r²SCAN gives Sn and Ti on each other's sites in TiSn9O20 (space group C2/m) (charge: 0) an energy to exchange two nearby atoms of -0.01 eV.

r²SCAN predicts that B and Co on each other's sites in Co5B2P (space group I4/mcm) (charge: 0) has an energy to exchange two nearby atoms of 2.80 eV.

r2SCAN+U gives Ca and Fe on each other's sites in CaFeO2 (space group P-421m) (charge: 0) an energy to exchange two nearby atoms of 1.85 eV.

r²SCAN gives Sc and Zn on each other's sites in B2 ScZn (space group Pm-3m) (charge: 0) an energy to exchange two nearby atoms of 2.12 eV.

r2SCAN+U predicts that the interchange of one Lu atom and one V atom in LuVO3 (space group Pnma, #62) (charge: 0) has an energy to exchange two nearby atoms of 2.05 eV.

r²SCAN predicts that the (P_S + S_P) defect complex in Cu3PS4 (copper thiophosphate) (space group Pmn2_1, #31) (charge: 0) has an energy to exchange two nearby atoms of 3.12 eV.

r²SCAN gives the (C_Nb + Nb_C) defect complex in Nb10C7 (space group C2/m, #12) (charge: 0) (remark: ends as another defect, in which an exchanged atom lies far from the site that it was given) an energy to exchange two nearby atoms of 11.34 eV.

r²SCAN predicts that the (Cu_Pt + Pt_Cu) defect complex in CuPtF6 (space group P-1, #2) (charge: 0) has an energy to exchange two nearby atoms of 1.78 eV.